Calculated properties

Q: What does DFT (r2SCAN) give for a Pb₄SnS₃Te₂(010) slab in #107 (12.5 Å thick)?
A: The conduction band minimum below the vacuum level is 3.30 eV.

Q: What does BLYP give for a 2D sheet of ZrSnN₂Cl₂?
A: The conduction band minimum below the vacuum level is 5.72 eV.

Q: What does DFT-PBE give for the (111) surface of vacancy-ordered double perovskite Rb2TiCl6 in Fm-3m (17.7 Å film)?
A: The conduction band minimum below the vacuum level is 4.49 eV.

Task: estimate the DFT-PBEsol result for the (11-20) surface of CuInO2 in R3m (3.5 Å film).
Answer: conduction band minimum below the vacuum level 4.45 eV